DFT results

DFT (PBEsol) run on CoPrSi (P4/nmm) finished: formation energy per atom = -0.72 eV per atom
TASK run on Mn2GeCl6 (P-31m) finished: orientationally averaged effective hole mass (harmonic average) = 1.347 m0, maximum spin magnetic moment on a single atom = 4.546 μ_B
DFT (PBEsol) run on BiSnPd2Au (P3m1) finished: wavenumber of the lowest-lying optical phonon at the Brillouin zone centre (negative if imaginary) = 50.22 cm-1, reflectance at 589 nm = 69.31 %, n at 589 nm = 2.469, extinction coefficient at 589 nm = 4.488, n at 193 nm = 0.997, extinction coefficient at 193 nm = 1.630
DFT (PBEsol) run on NiCs2Cl5 (P4/mmm) finished: polycrystalline transverse sound velocity = 1.673 km/s, Debye temperature (elastic) = 175.7 K
hybrid DFT (HSE06) run on NiCo5Ir (Cmmm) finished: net magnetization = 1.62 μB/atom
DFT (PBEsol) run on AuRh2Ge (Fm-3m) finished: wavenumber of the lowest-lying optical phonon at the Brillouin zone centre (negative if imaginary) = 130.9 cm-1
MS1 run on C6H12N3OP (R3m), under an applied pressure of 2 GPa finished: calculated energy gap = 4.69 eV
DFT (r2SCAN) run on Ru4Cr (I4/m) (remark: doubtful: it includes the strain energy of another functional's geometry) finished: formation energy per atom = 0.20 eV per atom
DFT (LDA) run on C34H24S2 (C2/c) finished: calculated minimum direct energy gap = 0.827 eV
vdW-DF-cx run on C6H12 (P2_1/c), under an applied pressure of 2 GPa finished: conduction-band effective mass = 1.48 m0
DFT (r2SCAN) run on Al9NiMoTa (R3), under an applied pressure of 20 GPa finished: lattice parameter a = 4.669 Å, lattice constant c = 25.45 Å, mass per unit volume = 5.998 g/cm3, avg. NN distance r_NN = 2.582 Å, minimum first-shell distance around Ta = 2.636 Å, distance from tantalum to the furthest atom in its first coordination sphere = 2.697 Å
DFT (PBEsol) run on GaBiAg2Se4 (P-1), P-1-ordered finished: volume = 25.6 Å3/atom
PET-OMat-S+D3(BJ) (machine-learned potential) run on C14H4Te12 (P21) finished: K_0 = 13 GPa
DFT (PBEsol) run on BeZn3Te3S (R3m) finished: volume = 24.1 Å3/atom
PET-OMat-S (machine-learned potential) run on GaIn3As2Sb2 (Pmm2), uniaxial [010] strain of +0.5% finished: volume = 31.5 Å3/atom
PET-MAD-S 1.6 (machine-learned potential) run on Sn3Ge5Si6 (Cm) finished: K_0 = 66 GPa